DFT results

crystal & space group & system & theory & remark & surface energy [J/m2] \\
\hline
Ruddlesden-Popper Ba$_2$SnO$_4$ (001) & - & slab thickness = 13.2 Å & PW91 & doubtful: it includes the strain energy of another functional's geometry & 0.40 \\
HfTiO4 & P21 & (001) surface, 5.0 Å film & SevenNet-0 (machine-learned potential) & - & 2.17 \\
alpha-GeTe (11$\bar{2}$0) & - & slab thickness = 6.2 Å & GGA-PBE & doubtful: it includes the strain energy of another functional's geometry & 0.42 \\
Ni3Cu & I4/mmm & (100) surface, 5.3 Å film & MEAM (force field) & - & 1.74 \\
In2GaAl2As5 & Cm & (010) surface, 8.4 Å film & GGA-PBE & - & 0.54 \\
TaPbSe$_2$ (tantalum lead selenide) & P$\bar{6}$m2 & (11$\bar{2}$0) slab, slab thickness = 6.8 Å & LDA & - & 1.08 \\
HfTiC$_2$ (hafnium titanium carbide) & R$\bar{3}$m & (10$\bar{1}$0) slab, slab thickness = 3.6 Å & GGA-PBEsol & - & 3.15 \\
intermetallic FeRu (001) & Fd$\bar{3}$m & slab thickness = 3.7 Å & optB88-vdW & not the ground state & 2.83 \\
Bi$_2$Sb$_2$Te$_5$Se (010) & Cm & slab thickness = 4.3 Å & GGA-PBE & - & 0.17 \\
In$_3$Ga$_2$As$_5$ (indium gallium arsenide) & Cm & (11$\bar{2}$0) slab, slab thickness = 4.2 Å & WC & doubtful: it includes the strain energy of another functional's geometry & 0.47 \\
IrTe$_2$ (iridium telluride) & C2/m & (010) slab, slab thickness = 8.0 Å & GGA-PBE & doubtful: it includes the strain energy of another functional's geometry & 0.98 \\
CrTaO$_4$ (chromium tantalum oxide) & Pmn2$_1$ & (100) slab, slab thickness = 7.6 Å & GGA-PBEsol & - & 1.43 \\